Ca$_{6}$Cu$_{2}$N (No. 14) by r2SCAN => nearest-neighbour bond length d(Ca–N) 2.40 Å, nearest-neighbour bond length d(Ca–Cu) 2.94 Å
Cs$_{4}$KPu$_{3}$Cl$_{12}$ (No. 229) by r²SCAN+U => nearest-neighbour bond length d(Pu–Cl) 2.73 Å, nearest-neighbour bond length d(K–Cl) 2.94 Å, nearest-neighbour bond length d(Cs–Cl) 4.01 Å
monoclinic PuNiMgO6 (C2/c) by r²SCAN+U => nearest-neighbour bond length d(Ni–O) 1.87 Å, nearest-neighbour bond length d(Pu–O) 1.94 Å, nearest-neighbour bond length d(Mg–O) 2.09 Å
AlPoAt (No. 14) by r²SCAN+rVV10 => nearest-neighbour bond length d(Al–At) 2.63 Å, nearest-neighbour bond length d(Al–Po) 2.75 Å
GeSi$_{2}$O$_{6}$ (No. 15) by r2SCAN => nearest-neighbour bond length d(Si–O) 1.61 Å, nearest-neighbour bond length d(Ge–O) 1.74 Å
La$_{2}$Pd$_{6}$AlB (No. 166) by r2SCAN => nearest-neighbour bond length d(Pd–B) 2.10 Å, nearest-neighbour bond length d(Pd–Al) 2.56 Å, nearest-neighbour bond length d(La–Pd) 3.01 Å
AgNiFeF$_{6}$ (No. 163) by r²SCAN+U => nearest-neighbour bond length d(Fe–F) 1.95 Å, nearest-neighbour bond length d(Ni–F) 2.01 Å, nearest-neighbour bond length d(Ag–F) 2.45 Å
Zr$_{13}$In$_{3}$ (No. 38) by r2SCAN => nearest-neighbour spacing d(Zr–Zr) 3.08 Å, nearest-neighbour bond length d(Zr–In) 3.12 Å
Pb$_{2}$CdBr$_{6}$ (No. 147) by r²SCAN+rVV10 => nearest-neighbour bond length d(Cd–Br) 2.79 Å, nearest-neighbour bond length d(Pb–Br) 2.99 Å
AuP3 (Pmmn) by r2SCAN => nearest-neighbour spacing d(P–P) 2.19 Å, nearest-neighbour bond length d(Au–P) 2.40 Å
Y2Ir3AuSi4 (P-4m2) by r2SCAN => nearest-neighbour bond length d(Ir–Si) 2.33 Å, nearest-neighbour bond length d(Au–Si) 2.50 Å, nearest-neighbour bond length d(Y–Ir) 3.14 Å
Tl$_{3}$MoO$_{3}$F$_{3}$ (No. 146) by r2SCAN => nearest-neighbour bond length d(Mo–O) 1.76 Å, nearest-neighbour bond length d(Mo–F) 2.11 Å, nearest-neighbour bond length d(Tl–F) 2.66 Å
La$_{4}$YMg$_{2}$ (No. 166) by r2SCAN => nearest-neighbour spacing d(La–La) 3.30 Å, nearest-neighbour bond length d(La–Mg) 3.40 Å, nearest-neighbour bond length d(Y–Mg) 3.44 Å
Fe$_{3}$NiIr$_{4}$ (No. 139) by r2SCAN => nearest-neighbour bond length d(Fe–Ir) 2.60 Å, nearest-neighbour bond length d(Ni–Ir) 2.60 Å
Sc5TiIn2 (Amm2) by r2SCAN => nearest-neighbour spacing d(Sc–Sc) 3.11 Å, nearest-neighbour bond length d(Sc–In) 3.12 Å, nearest-neighbour bond length d(Sc–Ti) 3.13 Å
Ag7Zn4Al (C2/m) by r2SCAN => nearest-neighbour bond length d(Ag–Al) 2.68 Å, nearest-neighbour spacing d(Zn–Zn) 2.68 Å, nearest-neighbour bond length d(Ag–Zn) 2.69 Å
LiAuP2 (Cc) by r2SCAN => nearest-neighbour spacing d(P–P) 2.19 Å, nearest-neighbour bond length d(Au–P) 2.37 Å, nearest-neighbour bond length d(Li–P) 2.67 Å
BaHCl$_{3}$ (No. 14) by r²SCAN+rVV10 => nearest-neighbour bond length d(H–Cl) 1.38 Å, nearest-neighbour bond length d(Ba–Cl) 3.03 Å
Mg$_{3}$Pt$_{3}$Al$_{2}$ (No. 193) by r2SCAN => nearest-neighbour spacing d(Al–Al) 2.63 Å, nearest-neighbour bond length d(Mg–Pt) 2.65 Å
Hg$_{2}$GeS$_{4}$ (No. 82) by r2SCAN => nearest-neighbour bond length d(Ge–S) 2.23 Å, nearest-neighbour bond length d(Hg–S) 2.57 Å
YFe$_{2}$Co$_{2}$B (No. 35) by r2SCAN => nearest-neighbour bond length d(Co–B) 2.05 Å, nearest-neighbour bond length d(Fe–B) 2.10 Å, nearest-neighbour bond length d(Fe–Co) 2.42 Å, nearest-neighbour bond length d(Y–Co) 2.90 Å, nearest-neighbour bond length d(Y–Fe) 2.93 Å
ScPt2Ga (Cmcm) by r2SCAN => nearest-neighbour bond length d(Pt–Ga) 2.54 Å, nearest-neighbour bond length d(Sc–Pt) 2.84 Å
Cs$_{2}$Cu$_{2}$CdBr$_{6}$ (No. 12) by r²SCAN+rVV10 => nearest-neighbour bond length d(Cu–Br) 2.35 Å, nearest-neighbour bond length d(Cd–Br) 2.75 Å, nearest-neighbour bond length d(Cs–Br) 3.69 Å
BaB$_{2}$C$_{2}$ (No. 127) by r2SCAN => nearest-neighbour bond length d(B–C) 1.55 Å, nearest-neighbour bond length d(Ba–C) 3.05 Å